{"compound": "Cl6 Nb1 Rb1", "space_group": "R-3", "method": "HSE", "calculated minimum direct band gap [eV]": 3.593}
{"compound": "In3 La3 Rh1 Si2", "space_group": "P31m", "system": "substitutional Sn impurity at the In site, substituted fraction x = 1/9", "method": "r2SCAN+SOC", "density of electronic states g(E) within roughly 0.4 eV on either side of the Fermi level [states/eV per atom]": 0.429}
{"compound": "NbV4Mn5", "space_group": "P4/mmm", "system": "(101) surface, 11.3 Å film", "method": "GGA-PBEsol", "work function φ [eV]": 4.04}
{"compound": "Co1 Pt3", "space_group": "P-6m2", "system": "substitutional Fe impurity at the Co site, substituted fraction x = 1/9", "method": "DFT-LDA", "density of electronic states g(E) within roughly 0.4 eV on either side of the Fermi level [states/eV per atom]": 1.168, "spin polarisation near the Fermi level [%]": -36.30, "total magnetic moment per cell [μB]": 26.85, "maximum local spin moment [μB]": 3.008}
{"compound": "ordered W0.75Mo0.25", "space_group": "P4/nmm", "system": "(100) surface plane, 9.4 Å thick layer", "method": "r²SCAN", "⟨dNN⟩ [Å]": 2.648, "z_max − z_min of the slab's atomic positions [Å]": 7.614, "smallest interatomic separation [Å]": 2.608}
{"compound": "Mn2 Zn1 Zr3", "space_group": "P4/mmm", "system": "(110) surface plane, 6.8 Å thick layer", "method": "WC", "density of electronic states g(E) within roughly 0.2 eV on either side of the Fermi level [states/eV per atom]": 1.083, "spin polarisation near the Fermi level [%]": -39.76, "maximum local spin moment [μB]": 2.213}
{"compound": "ordered Ga0.4Al0.6As", "space_group": "Cm", "system": "(010) surface plane, 6.0 Å thick layer", "method": "PET-OMAD-S (machine-learned potential)", "surface energy [J/m2]": 0.75}
{"compound": "Co4 Fe3 Si1", "space_group": "I4/mmm", "system": "neutral vacant Co site, pure-element reservoirs, 32-atom supercell", "method": "MACE-MPA-0 (machine-learned potential)", "defect formation energy [eV]": 1.57}